Simulation summary

- HfAl10Tl8Cs2Ge9O40 (space group P-4): HSE computed band gap 4.8 eV